Computed values

Al3GaP4 [P-43m, cubic], point defect Ru_{i}, alloy with an ordered atomic arrangement by DD-RSH-CAM → distance between Ru and its nearest neighbor Al in the +2 charge state 2.54 Å, distance between Ru and its nearest neighbor Al in the +1 charge state 2.50 Å, distance between Ru and its nearest neighbor Al in the 0 charge state 2.48 Å, distance between Ru and its nearest neighbor P in the -2 charge state 2.48 Å
amorphous In-Ga oxide (In:Ga = 2:1), In atom (bonded to 6 O; 3.87 Å from the defect) at an O vacancy holding one H (charge -1; as H on metal; the missing O was bonded to 2 In and 2 Ga; nearest metals In at 1.6 Å, In at 2.0 Å, Ga at 2.2 Å, Ga at 3.0 Å and Ga at 3.3 Å) by r2SCAN (remark: such values missed their lab check, which had only other elements; a learned potential made the glass; it may ionize in a larger cell; metals trap two of the electrons, and in HSE06 such forms are almost never as stable as charge +1; includes a lasting rearrangement of the glass) → ¹¹⁵In quadrupolar coupling constant C_Q 216 MHz, electric-field-gradient (EFG) asymmetry η 0.17
Si vacancy near the interface between SiO2 and relaxed Si0.5Ge0.5(001), 0.8 Å into the Si0.5Ge0.5 from interface 2, at a site bonded to 1 Ge + 2 O + 1 Si by r2SCAN (remark: one site in one model; includes a wider rearrangement of the stack; the same calculation in HSE06 missed its lab check) → Hubbard U of the defect level, U_eff, with q = +1 as the middle charge state 0.06 eV
gas-phase proton-transfer reaction RuCl2(CO)3 + HCOOH → Ru(HCOO)Cl(CO)3 + HCl by transition-state theory with Eckart tunneling on ωB97M-V//ωB97X-D3(BJ) (remark: this method missed its lab check on rates; overstated, as the saddle lies below the reactants) → log10(k_∞/k_coll) at 100 °C -0.7, log10(k_∞/k_coll) at 200 °C -1.7, log10(k_∞/k_coll) at 300 °C -2.4, log10(k_∞/k_coll) at 400 °C -2.9